DFT-PBEsol run on Ta-Ni compound Ta₂Ni₃ (space group P4/nmm, tetragonal), (100) surface, 4.7 Å thick film finished: density of states N(E) averaged over approximately E_F ± 0.2 eV = 1.266 states/eV per atom
r²SCAN+rVV10+SOC run on MoIr2 (space group Cmcm) finished: density of states N(E) averaged over approximately E_F ± 0.2 eV = 0.635 states/eV per atom
DFT-HSE06 run on strontium gold antimonide Sr₂Au₂Sb (space group Immm, orthorhombic) finished: density of states N(E) averaged over approximately E_F ± 0.2 eV = 0.382 states/eV per atom
DFT-PBEsol run on Sr2PdAg (space group Fm-3m), (110) surface, 5.3 Å film (remark: doubtful) finished: density of states N(E) averaged over approximately E_F ± 0.2 eV = 0.568 states/eV per atom